Simulation summary

- CrAlO2Cl2 [Pmm2], +3% uniaxial strain along [010]: HSE theoretical band gap 3.7 eV
- orthorhombic Pb4C3Ge [Amm2, No. 38]: r²SCAN enthalpy of formation 1.2 eV per atom
- monoclinic InGa5Sb6 [Cm, No. 8]: PET-MAD-S 1.6 (machine-learned potential) Voigt–Reuss–Hill shear modulus 28.58 GPa, isotropic Young's modulus in the Voigt–Reuss–Hill (VRH) scheme 71.29 GPa
- monoclinic BiSb3SeTe5 [Cm, No. 8]: PBEsol+D3 (remark: doubtful: it includes the strain energy of another functional's geometry) enthalpy of formation -0.1 eV per atom
- monoclinic CoPdNi2Si8 [Cm, No. 8], -0.8% biaxial strain in the (010) plane: GGA-PBEsol near-Fermi-level density of states (DOS, window half-width ≈ 0.4 eV) 0.212 states/eV per atom, strain energy 1.522 meV/atom, mean in-plane stress (negative in compression) -2.214 GPa
- monoclinic Os4Hg3Si3 [C2/m, No. 12]: optB86b-vdW theoretical band gap 0.0 eV
- wurtzite indium(III) nitride [P63mc, No. 186], -2.25% biaxial strain in the (11-20) plane, other dimensions held: GGA-PBE strain energy 14.79 meV/atom, mean in-plane stress (negative in compression) -6.779 GPa
- rhombohedral NaY2FeO6 [R-3, No. 148], +1.5% uniaxial strain along [0001]: GGA-PBEsol hole effective mass m_h* harmonically averaged over directions 4.118 m_0, maximum local spin moment 2.382 Bohr magnetons, strain energy 0.906 meV/atom, uniaxial normal stress (compression negative) 2.009 GPa